Computed values

crystal, symmetry, functional, result
tetragonal YZr₂Au, "P4mm, #99", MS-PBEl, V/N 23.6 Å³ per atom
monoclinic Ag₂ZnGeSe₂Te₂, "C2, #5", HSE06, electron band mass 0.09 m_0